When polar orthorhombic (Pca21) Hf0.5Zr0.5O2 with Sm on 12.5% of the cation sites and compensating vacancies on 3.12% of the O sites (stress-free, one quasi-random Hf14Zr14Sm4O62 cell) is calculated with r2SCAN+rVV10 (remark: the polar phase is strongly distorted), the average AIM (Bader) charge of Sm is 2.21 e, the average AIM (Bader) charge of Hf is 2.72 e, the average AIM (Bader) charge of Zr is 2.69 e and the average AIM (Bader) charge of O is -1.36 e.